DFT results

Q: What does r2SCAN+rVV10 give for an N atom (in C10H24N3W; bonded to C and W, and to Mo of the surface) of reacted W(NtBu)2(NMe2)2 (split into C10H24N3W (on Mo) and C2H6N (on Mo)) on bare Mo(110) (coverage 0.65 per nm²) (remark: other products may be lower)?
A: The N–C bond length is 1.49 Å, the N–W bond length is 1.92 Å, the N(adsorbate)-Mo(surface) bond distance is 2.10 Å and the Δz above the uppermost heavy atom of the adsorbate-free surface is 2.3 Å.

Q: What does PBE0-D3(BJ)//ωB97X-D3(BJ) give for the product complex of the gas-phase ligand exchange Cu(acac)2 + Al(CH3)3 → Cu(acac)(CH3) + Al(acac)(CH3)2 (doublet; acac: acetylacetonate) (remark: not checked against measurements)?
A: The relative enthalpy ΔH at 298 K (isolated reactants taken as zero) is -135.2 kJ mol⁻¹.

Task: estimate the r²SCAN result for Mg on Si's site next to a vacancy of C in 4H-SiC [P63mc] (4H polytype, charge -2, Cs symmetry, local vibrational mode: the highest of 3, mostly of atoms other than the defect's Mg, in a phonon gap) (remark: its lab check passed, but had no case like this).
Answer: harmonic vibrational frequency 700 cm-1

Q: What does r²SCAN give for Nb diffusion by exchange with a vacancy in tantalum disilicide (TaSi<sub>2</sub>) [P6<sub>2</sub>22, no. 180] (substituting for Ta, as a complex with a vacant Ta site)?
A: The net atomic charge of Nb from Bader analysis, lowest-energy state is 0.90 e, the μ(Nb) in the lowest-energy state is 0 μ_B, the ΔV<sub>rel</sub> (ground state) is -3.8 Å3, the d<sub>min</sub>(Nb-Si) in the lowest-energy configuration is 2.60 Å and the d<sub>min</sub>(Nb-Ta) in the lowest-energy configuration is 3.23 Å.